Compound & Space group & Case & Functional & Height relative to the unrelaxed step edge [angstrom] & Lateral position relative to the bulk-terminated step edge (lower-terrace side positive) [angstrom] & Minimum In-Cu distance [angstrom] \\
\hline
cubic Cu & Fm$\bar{3}$m & In impurity on the (111) surface, surface: unreconstructed (557), step type: A, terrace width: 12.4 Å, step length per In: 7.6 Å, substitution site: step-edge Cu & GGA-PBEsol & 0.25 & 0.12 & 2.60 \\